| formula | system | theory | remark | result |
|---|---|---|---|---|
| bare monoclinic HfO2(-111) | etch step CH3F(g) → CH3 (on 1 O) + F (on 1 Hf) (CH3F breaking its C-F bond), 1.31 nm² cell | RPBE//r2SCAN+rVV10 | not checked against measurements | activation barrier (from the adsorbed state) 1.61 eV; transition-state energy (relative to the separated reactants) 1.48 eV; reverse barrier 2.77 eV |
| β-Si3N4(0001) surface with 6.0 NH2/nm² and 6.0 NH/nm² | reaction N-AlEt2* + NH3 → N-AlEt(NH2)* + C2H6 (co-reactant's ligand exchange; following N-H* + AlEt3 → N-AlEt2* + C2H6; the grafted Al is bonded to one N and two NH2 of the surface), 1.50 nm² cell | RPBE//r2SCAN+rVV10 | r2SCAN+rVV10 missed its lab check on barriers; a higher saddle may lie on the way; a lower path may exist | activation barrier (from the adsorbed state) 1.72 eV; transition-state energy (relative to the separated reactants) 1.72 eV; reverse barrier (from the adsorbed products) 2.74 eV |
| H-passivated Si(100)-2×1 with each dimer atom bonded to one H | reaction RuCpEt(CO)2 → Ru(C5H5)Et(CO)* + CO (RuCpEt(CO)2 = dicarbonyl(cyclopentadienyl)(ethyl)ruthenium), 1.18 nm² cell | optB88-vdW//r2SCAN+rVV10 | r2SCAN+rVV10 missed its lab check on barriers; a lower path may exist | activation barrier (from the adsorbed state) 2.15 eV; transition-state energy (relative to the separated reactants) 1.47 eV |
| methylated amorphous SiO2 as a model for SiOCH, with 2.8 Si–CH3 nm⁻² and 1.4 OH nm⁻² | reaction O-H* + HfCp2Cl2 → O-Hf(C5H5)2Cl* + HCl (HfCp2Cl2 = dichlorobis(cyclopentadienyl)hafnium), 1.45 nm² cell | optB88-vdW//r2SCAN+rVV10 | r2SCAN+rVV10 missed its lab check on barriers; one patch of a glass that a learned potential made; the slab may have a lower form | activation barrier (from the adsorbed state) 0.66 eV; transition-state energy (relative to the separated reactants) -0.41 eV |
| H-covered 4H-SiC(000-1) with bilayer steps, apart from the reacting sites | reaction H(g) + Cl* → HCl(g) (abstraction by a radical) at a surface Si atom at a step's edge, a neighbouring Si bears H, 2.62 nm² cell | rev-vdW-DF2//r2SCAN+rVV10 | r2SCAN+rVV10 missed its lab check on barriers | activation barrier (from the adsorbed state) 0.29 eV; transition-state energy (relative to the separated reactants) 0.19 eV; reverse barrier (from the adsorbed products) 0.28 eV; overall barrier (largest rise from any state to a later one, desorption included) 0.29 eV |
| amorphous Al2O3 with 7.2×10¹⁴ OH/cm² | reaction O-H* + SiMe3(NEt2) → O-SiMe3* + HNEt2 (SiMe3(NEt2) = (diethylamino)trimethylsilane), 1.11 nm² cell | rev-vdW-DF2//r2SCAN+rVV10 | r2SCAN+rVV10 missed its lab check on barriers; one patch of a glass that a learned potential made; the slab has a lower form | activation barrier (from the adsorbed state) 0.87 eV; transition-state energy (relative to the separated reactants) -0.13 eV |
| amorphous Si2N2O substrate exposing 1.7 NH2, 3.4 OH and 3.4 NH sites per square nanometer | reaction N-H* + SiH3Me → N-SiH2Me* + H2 (SiH3Me = methylsilane), 1.18 nm² cell | rev-vdW-DF2//r2SCAN+rVV10 | r2SCAN+rVV10 missed its lab check on barriers; its edge-sharing tetrahedra may be unusually reactive; one patch of a glass that a learned potential made; the slab has a lower form | activation barrier (from the adsorbed state) 1.45 eV; transition-state energy (relative to the separated reactants) 1.10 eV |
| bare TiN(100) slab | reaction phenol → OPh* + H* (by O-H scission, with the H going to the surface's N), 1.16 nm² cell | RPBE//r2SCAN+rVV10 | r2SCAN+rVV10 missed its lab check on barriers | activation barrier (from the adsorbed state) 0.21 eV; transition-state energy (relative to the separated reactants) 0.56 eV |
| Cu2O(100) with 5.6 bridging OH per nm² (a model of copper's native oxide) | reaction HfCp(NMe2)3 → Hf(C5H5)(NMe2)2* + NMe2* (with further changes of bonds; HfCp(NMe2)3 = (cyclopentadienyl)tris(dimethylamido)hafnium), 1.43 nm² cell | HSE06-D3(BJ)//r2SCAN+rVV10 | r2SCAN+rVV10 missed its lab check on barriers; a lower path may exist | activation barrier (from the adsorbed state) 0.76 eV; transition-state energy (relative to the separated reactants) -0.58 eV |
| w-CoO(0001) with a bridging OH density of 5.7 × 10¹⁴ cm⁻² (Co native oxide model) | reaction O-H* + Ru(tmm)(CO)3 → O-Ru(CO)3(tmm·H)* (Ru(tmm)(CO)3 = tricarbonyl(trimethylenemethane)ruthenium), 1.40 nm² cell | rev-vdW-DF2//r2SCAN+rVV10 | r2SCAN+rVV10 missed its lab check on barriers; the saddle may be that of another motion; this method nearly closes the oxide's gap | activation barrier (from the adsorbed state) 0.88 eV; transition-state energy (relative to the separated reactants) 0.44 eV |
| otherwise clean GaAs(110) | reaction AsH2* → AsH* + H* (decomposition of an adsorbed fragment; the group's H moves to a surface As atom that is three or more bonds from its site, and its As atom bonds to a surface As atom that is three or more bonds from its site) at two bonded surface atoms (Ga-AsH2 and As-H), 1.35 nm² cell | rev-vdW-DF2//r2SCAN+rVV10 | r2SCAN+rVV10 missed its lab check on barriers; a lower path may exist | activation barrier 1.44 eV; reverse barrier 0.09 eV |
| Al(111) at a terrace loading of 8.2 F/nm² | etch step *AlF + *F → AlF2(g) (the Al is an adatom, and takes F from the terrace), 1.10 nm² cell | r2SCAN+rVV10 | not checked against measurements; other bonds change too | activation barrier (from the start of the path) 0.12 eV; reverse barrier (from the adsorbed products) 0.48 eV |